r²SCAN+D3(BJ) run on trigonal AsSCl (P3m1) (remark: without LO-TO splitting) finished: highest zone-center phonon = 351 cm-1